* (11-20)-oriented HfZrB4 surface (space group P6/mmm, #191), 4.7 Å film: BEEF-vdW density of states within about 0.2 eV of the Fermi level 0.403 states/eV per atom
* ZrSeTe, neutral V_{Se} in a sheet, 36-atom cell, from the pure elements: r2SCAN meta-GGA defect formation energy 3.11 eV
* TaNb3C2 (space group Pmn21, #31), neutral V_{Nb} (site 1 of 3), 24-atom cell, from the pure elements: r2SCAN meta-GGA defect formation energy 4.96 eV
* Hf3Zn2In, thin (101)-oriented layer, about 12 Å thick ({301} on the underlying tetragonal axes), with Cu for the outermost Zn: HSEsol calculated band gap 0.00 eV
* InAl2P2Sb (space group Cm), Se substituting for P (next to 2 Al and 2 In), 25% Se: rSCAN calculated widest gap near the Fermi level 1.236 eV, calculated gap between filled and empty levels 0.000 eV
* (010)-oriented ZrTi2WN2 surface (space group Amm2, #38), 6.9 Å film: DFT (PBEsol) surface energy 2.32 J/m2
* (100)-oriented Sr2GdO4 surface (space group Pbam, #55), 12.2 Å film: r2SCAN meta-GGA net moment 0.86 μB/atom
* In2Al4AsSb5 (space group P1, #1), Zn_{In} (next to 1 As and 3 Sb), 1 in 4: GAM calculated widest gap near the Fermi level 0.384 eV, calculated gap between filled and empty levels 0.000 eV
* In6PAsSb4 (space group P1, #1), Sn_{Sb} (site 3 of 4), 1 in 8: HSE06 hybrid DFT calculated gap between filled and empty levels 0.000 eV
* ZnSe (space group Cm, #8): HSE06 hybrid DFT calculated widest gap near the Fermi level 2.448 eV, calculated gap between filled and empty levels 2.448 eV; vs lab value: ZnSe (F-43m): band gap = 2.58 eV (298 K)
* La2Rh2Au (space group Cmmm): r2SCAN meta-GGA density of states within about 0.2 eV of the Fermi level 0.594 states/eV per atom
* TiIrO4, (110) film, about 9 Å thick ({100} on the underlying tetragonal axes), with S for the outermost O: rev-vdW-DF2 density of states within about 0.2 eV of the Fermi level 0.491 states/eV per atom